Formula & Space group & System & Functional & Result \\
\hline
scandium trialuminide (Al$_3$Sc) & Pm-3m & random distribution of Ti on the Sc sublattice, 12.0 per 100 lattice sites, or 48% of the Sc sites & r2SCAN on PBEsol geometries & approximate relative contribution of scandium to the PDOS at E$_F$ 26 %; approximate relative contribution of aluminum to the PDOS at E$_F$ 23 %; approximate relative contribution of titanium to the PDOS at E$_F$ 52 % \\
copper dialuminide (CuAl$_2$) & I4/mcm & random distribution of Nb on the Al sublattice, 11.9 per 100 lattice sites, or 18% of the Al sites & r2SCAN on PBEsol geometries & approximate relative contribution of copper to the PDOS at E$_F$ 33 %; approximate relative contribution of aluminum to the PDOS at E$_F$ 17 %; approximate relative contribution of niobium to the PDOS at E$_F$ 51 % \\